Simulation summary

MgZn3TeSe3 [Cm, no. 8] by DFT (PBEsol) => volume per atom 24.8 Å3/atom
NpSi2 [C2/c, no. 15], +3% biaxial strain in the (001) plane by DFT (PBEsol) => first-shell Np bond distance (max.) 3.064 Å, (001) out-of-plane strain -2.275 %
CmS2 [P2_1/m, no. 11], +1.6% uniaxial strain along [001] by DFT (PBEsol) => theoretical band gap Eg 0.00 eV
ZnAl4As4S [R3m] by DFT-LDA => theoretical smallest valence-to-conduction band gap at the same k-point 1.231 eV
Sr2CaIrS6 [P2_1/c, no. 14] by DFT (r2SCAN) => compression modulus 57 GPa
MnFe8Ni3 [Pmmm, no. 47] by WC => D(E) averaged from about 0.4 eV below to about 0.4 eV above EF 1.064 states/eV per atom, spin polarisation near the Fermi level -39.09 %, highest spin magnetic moment among all atomic sites 3.037 μB
Co3SiTe4 [I-42m, no. 121] by DFT (PBEsol) => theoretical band gap Eg 0.00 eV
VCu2 [Immm] by PET-OMat-S (machine-learned potential) => volume per atom 12.2 Å3/atom
NiMoF6 [R-3, no. 148], +2.4% uniaxial strain along [0001] by hybrid DFT (HSE06) => volume per atom 13.6 Å3/atom
AuI [Cmcm] by r²SCAN+D3(BJ) => Hill shear modulus 7.61 GPa, Hill Young's modulus EH 19.36 GPa, Poisson's ratio (Voigt–Reuss–Hill average) 0.272
In2F3 [C2/m], +1.5% biaxial strain in the (001) plane by DFT (r2SCAN) => E_strained − E_unstrained 1.153 meV/atom, mean in-plane normal stress in the tension-positive convention 0.925 GPa
Cr2Te3 [R-3, no. 148], on the lattice of Ti2Te3 by PBEsol+DMFT => maximum PM-phase persistent d-shell moment 3.442 μB, max. d-shell μ_inst 3.659 μB
KLiZnO2 [C2/m, no. 12], +1.2% uniaxial strain along [001] by PBEsol+D3(BJ) => theoretical smallest valence-to-conduction band gap at the same k-point 2.328 eV
Hg2Zn2STe3 [R3m] by PET-OMAD-S (machine-learned potential) (remark: without LO-TO splitting) => top zone-centre optical mode 260 cm⁻¹
Hf6C3N [C2, no. 5] by hybrid DFT (HSE06) => theoretical band gap Eg 0.00 eV
CuSbTe3 [Cmc2_1, no. 36] by MACE-MPA-0 (machine-learned potential) => formation enthalpy -0.08 eV/atom